Q: What does r2SCAN+rVV10//rev-vdW-DF2 give for the reaction Ti(CH3)(Cp)* → Ti(Cp)* + CH3* on Si-terminated C54-TiSi2(111) (remark: the same calculation in rev-vdW-DF2 missed its lab check)?
A: The barrier height from the adsorbed reactant to the transition state is 0.14 eV.

Q: What does ωB97X-D3(BJ) give for gaseous NBr2 (name: nitrogen dibromide)?
A: The zero-point energy EZP is 0.093 eV.

Q: What does CCSD(T)//ωB97X-D3(BJ) give for the gas-phase dissociative electron attachment e⁻ + RuMeCl2 → RuMeCl + Cl⁻ (remark: not checked against measurements; a ground state's spin is unsure)?
A: The thermochemical threshold at 0 K is 0.10 eV.

Task: estimate the ωB97X-D3(BJ) result for gaseous ScCl2(NCO)⁺ (doublet, cation of: dichloro(isocyanato)scandium).
Answer: Hirshfeld charge of the scandium atom 0.90 e, Hirshfeld charge on each Cl atom -0.12 e, Hirshfeld charge on the isocyanato ligand 0.34 e, unpaired spin population on scandium from Hirshfeld analysis 0.01, spin population (Hirshfeld) of each chlorine atom 0.02 and Hirshfeld spin population on the isocyanato ligand 0.95

Q: What does DFT-r2SCAN give for the Σ51 (117)[1-10] symmetric tilt grain boundary in CsCl-type RhAl?
A: The closest Al-Al approach is 2.60 Å, the closest Al-Rh approach is 2.42 Å and the closest Rh-Rh approach is 2.69 Å.

Task: estimate the PBEsol on HSE06 geometries result for the (As_Si–F_O) defect complex in alpha-quartz silica (charge +1, spin 1/2, about C1 symmetry, nucleus: Si with 4 O at 1.59 to 1.67 Å, 3.02 Å from the atom with the most spin) (remark: this charge is never the stable one; the isotropic part lacks core polarization).
Answer: ²⁹Si isotropic hyperfine coupling constant 4.60 MHz and ²⁹Si dipolar hyperfine coupling T (A∥ = a_iso + 2T) 0.33 MHz

Task: estimate the HSE06-D3(BJ)//r2SCAN+rVV10 result for the reaction Br* + H* → HBr(g) (recombinative desorption) at two bonded surface atoms (Ge-Br and Sn-H) on otherwise H-covered Ge(110) (1.36 nm² cell) (remark: r2SCAN+rVV10 missed its lab check on barriers).
Answer: activation energy barrier (Ea) 1.77 eV, Ea,rev (from adsorbed products) 0.24 eV and overall reaction barrier, maximum energy rise from any state to a subsequent state, including product desorption 1.91 eV

Q: What does scalar-relativistic r2SCAN give for an isolated pair of neutral Te and Cs atoms (lowest electronic state found, the interaction energy over the bare nuclei's repulsion) (remark: not checked against measurements)?
A: The Coulomb screening function at an internuclear distance of 0.8 Å is 0.0156, the Coulomb screening function at an internuclear distance of 0.9 Å is 0.0113, the Coulomb screening function at an internuclear distance of 1 Å is 0.00822, the Coulomb screening function at an internuclear distance of 1.1 Å is 0.00609, the Coulomb screening function at an internuclear distance of 1.2 Å is 0.00459 and the Coulomb screening function at an internuclear distance of 1.3 Å is 0.00350.

Task: estimate the transition-state theory on rev-vdW-DF2//r2SCAN+rVV10 result for the reaction Si2H6 → SiH2(SiH3)* + H* (opening one of the surface's Si-Ge bonds) on Si0.5Ge0.5(100)-(2×1), with one Cl on each dimer atom (1.22 nm² cell, gas at 10 Pa) (remark: this method missed its lab check on sticking probabilities; a lower path may exist; a lower, reacted state exists; one random arrangement of the alloy; the product can fall back, so it assumes a further step that takes 1 s; with estimated vibrations).
Answer: log10 of net reaction events per site per second at 150 °C, disregarding competing reactions -18.3, log10 of net reaction events per site per second at 250 °C, disregarding competing reactions -15.6, log10 of net reaction events per site per second at 350 °C, disregarding competing reactions -15.1 and log10 of net reaction events per site per second at 450 °C, disregarding competing reactions -14.7

Q: What does transition-state theory on optB88-vdW//r2SCAN+rVV10 give for the reaction N-H* + Ru(EtCp)(NC4H4) → N-Ru(EtCp)* + pyrrole (Ru(EtCp)(NC4H4) = (ethylcyclopentadienyl)(pyrrolyl)ruthenium) on AlN(0001) with three NH₂ and one NH₃ per four surface Al atoms (lateral cell area 1.00 nm², under 10 Pa of gas) (remark: r2SCAN+rVV10 missed its lab check on sticking probabilities; a higher saddle may lie on the way; other bonds change too; the polar slab has an unscreened field)?
A: The log10 of net reaction events per site per second at 150 °C, disregarding competing reactions is -14.2, the log10 of net reaction events per site per second at 250 °C, disregarding competing reactions is -11.6, the log10 of net reaction events per site per second at 350 °C, disregarding competing reactions is -9.7 and the log10 of net reaction events per site per second at 450 °C, disregarding competing reactions is -8.4.

Q: What does B3LYP-D4/C-PCM give for the fifth transition state in the aqueous cleavage of the Si-O bond of Si(OSi(OH)3)F2-OSi(OH)3 (a cluster model of SiO2) by F⁻ (3 further explicit waters, etchant at 1 mol/L, associative path; at this point: Si-O breaks)?
A: The Si–O distance to the leaving group is 2.367 Å and the magnitude of the imaginary wavenumber is 44 cm⁻¹.

Task: estimate the r2SCAN + Landauer transport result for Si at the Σ3 (112)[1-10] symmetric tilt grain boundary (coherent twin) in bcc Mo (substituting for Mo, 2.74 solute atoms per nm²) (remark: this method missed its lab check on pure metals' clean boundaries; may not be converged).
Answer: ΔRA relative to the clean boundary 0.286 fΩ m², specific resistance 0.947 fΩ m², mean electron reflectance 53.2 % and area-normalized Landauer conductance 0.5615 ×10¹⁵ S/m²

Q: What does DFT-HSE06 give for Cu on Hf's site in monoclinic HfO2 (space group P21/c) (net spin 1 μB at charge 0 and 2 μB at charge -1, in a metastable form at charge -1) (remark: the same atoms are lower as another defect; the host also self-traps holes; such barriers missed their lab check, and real ones can be far lower)?
A: The classical hole capture barrier at charge -1 from the configuration coordinate diagram is 0.01 eV and the ΔEb for h⁺ capture (Marcus), initial charge state -1 is 0.00 eV.

Task: estimate the r2SCAN+rVV10 result for Te-doped rutile TiO₂ (2 Te replacing Ti in 8 formula units) (single stress-free SQS cell, Cm) (remark: not checked against measurements).
Answer: fraction of O character at the top of the valence band 0.61, fraction of Te character at the top of the valence band 0.22, fraction of Ti character at the top of the valence band 0.17 and fractional contribution of titanium to the conduction band edge 0.96

Q: What does r2SCAN with HSE06 band edges give for As on Al's site in Al7BN8 (space group Cm) (an ordered alloy, on the 4b site with 4 N neighbours at a mean 1.90 Å, in the growth that favours it most, with chemical potentials relative to the elements of 0 eV for As and -2.23 eV for Al) (remark: the host itself is unstable; the chemical potentials are unsure; not checked against measurements)?
A: The E_form at the VBM (q = +2) is -2.62 eV, the E_form at the VBM (q = +1) is 0.84 eV, the E_form at the VBM (q = 0) is 3.72 eV, the E_form at the VBM (q = -1) is 8.14 eV, the E_form at the VBM (q = -2) is 12.32 eV and the formation energy with the Fermi level at midgap is 2.47 eV.

Q: What does scalar-relativistic LDA give for the O + Pb system (two neutral atoms in free space) (lowest-lying state found, central collision (b = 0), energy in the centre-of-mass frame) (remark: not checked against measurements)?
A: The internuclear separation at closest approach for E = 300 eV is 0.721 Å, the internuclear separation at closest approach for E = 1000 eV is 0.506 Å and the internuclear separation at closest approach for E = 3000 eV is 0.3403 Å.